DFT results

Compound & Space group & System & Method & Remark & Result & experiment \\
\hline
Mn6Fe3Co2Ge & Cmmm & - & r2SCAN meta-GGA & - & N(E) within ~0.4 eV of EF 0.674 states/eV per atom; spin polarisation near the Fermi level 62.33 %; maximum spin magnetic moment on a single atom 2.933 μB & - \\
Cr3Si-type Ta3Pt & - & neutral V_Ta, 32-atom cell & DFT (PBEsol) & - & N(E) within ~0.4 eV of EF 0.843 states/eV per atom & - \\
Au5AgGa2 & I4/mcm & Cu_Ag, 1 in 4 & HSE06 hybrid DFT & - & substitution energy -0.09 eV & - \\
VNb2TaO8 & P2/m & - & TM & - & N(E) within ~0.4 eV of EF 0.430 states/eV per atom; spin polarisation near the Fermi level 35.44 %; maximum spin magnetic moment on a single atom 2.096 μB & - \\
MoCoNi2Si5 & I-4m2 & - & DFT (PBEsol) & - & N(E) within ~0.2 eV of EF 0.419 states/eV per atom; Hill shear modulus 74.24 GPa; Hill-averaged Young's modulus 196.9 GPa; elastic stiffness c11 316.9 GPa; elastic stiffness c12 112.7 GPa; elastic stiffness c13 138.6 GPa & - \\
SrRuOsO6 & P312 & - & HSE06 hybrid DFT & doubtful & calculated bandgap 1.06 eV & - \\
Y2Pt2Bi & P4/mbm & La_Y, 1 in 12 & r2SCAN meta-GGA & - & N(E) within ~0.4 eV of EF 0.407 states/eV per atom & - \\
(110) HfZr5Ru4 surface & P4/mmm & 9.1 Å film & HSE06 hybrid DFT & - & N(E) within ~0.2 eV of EF 0.515 states/eV per atom & - \\
HfTi2Te2Se4 & C2/c & - & MACE-MPA-0 (machine-learned potential) & doubtful: it includes the strain energy of another functional's geometry & ΔHf -1.05 eV/atom & - \\
(100) Ti2TaRu3 surface & Cmmm & 8.7 Å film & vdW-DF3-opt1 & - & work function φ 4.77 eV & - \\
Cd5ZnS5Se & Cm & neutral Li interstitial, 36-atom cell, from the pure elements & N12 & doubtful: it includes the strain energy of another functional's geometry & formation energy 0.40 eV & - \\
Ag2AlGaS2Te2 & C2 & - & HSE06 hybrid DFT & - & calculated bandgap 1.83 eV & - \\
SiGe & Pmmn & - & HSE06 hybrid DFT & - & calculated width of the largest electronic gap close to EF 0.721 eV; calculated HOMO-LUMO energy gap ΔEHL 0.721 eV & Si0.5Ge0.5 (alloy, amorphous): optical gap = 1.43 eV (film, hydrogenated a-Si,Ge:H, about 50 at.% Ge, magnetron sputtered, Tauc plot) \\
Pb7Se2Te5 & P-1 & Sn substituting for Pb (site 1 of 4), 1 in 14 & r2SCAN meta-GGA & - & a-axis lattice constant 4.539 Å; lattice parameter b 7.866 Å; c-axis lattice parameter 13.62 Å; average of the 6 shortest interatomic distances from the doping site 3.153 Å; relative change in volume per atom -0.541 % & - \\
Ti3C2As & P63/mmc & - & HSE06 hybrid DFT & - & N(E) within ~0.4 eV of EF 0.357 states/eV per atom & - \\
kaolinite H4Al2Si2O9 & - & - & r2SCAN+D3(BJ) & - & calculated bandgap 5.82 eV & - \\